1. (44-83) twin grain boundary in WC-structure TaN: r2SCAN (remark: not checked against measurements; a lower structure may exist; may not be converged; the cut leaves faces that lie above the crystal's plain ones) work of separation, W_sep 4.28 J/m²